We ran HSE06 on Na_Pb (site 5 of 5) in Pb5 Se2 Sn2 Te5 (Cm) (1 in 15) (remark: doubtful: it includes the strain energy of another functional's geometry) and found that its substitution energy is -0.5 eV.

When Zn_Ge in nickel zirconium germanide (Ni₂ZrGe₂) (I4/mmm) (1 in 10) is calculated with PET-MAD-S 1.6 (machine-learned potential), the substitution energy is 0.8 eV.

We ran rVV10 on Se_S (3-fold site) in As2 Bi4 S3 (P3̄m1) (1 in 12) and found that its substitution energy is 0.1 eV.

When Al substituting for In (site 5 of 5) in In5Ga3Se8 (P3m1) (1 in 15) is calculated with r2SCAN+D4 (remark: doubtful: it includes the strain energy of another functional's geometry), the substitution energy is -0.5 eV.

When Sb_As in platinum nickel arsenide (Pt₅NiAs) (Pmmm) (1 in 4) is calculated with optPBE-vdW (remark: doubtful: it includes the strain energy of another functional's geometry), the substitution energy is -0.1 eV.

We ran SOGGA on Mn_Fe in intermetallic FeRh₃Al₂ (P4/mmm) (1 in 4) (remark: doubtful: it includes the strain energy of another functional's geometry) and found that its substitution energy is -0.2 eV.

We ran HSE06 on Ge_Ga (site 1 of 2) in intermetallic BaSrGa₂Al₂ (P4mm) (1 in 8) and found that its substitution energy is 0.0 eV.

When S_O (4-fold site) in Cu2 O4 Si1 Zn1 (C2/m) (1 in 16) is calculated with r2SCAN, the substitution energy is 3.7 eV.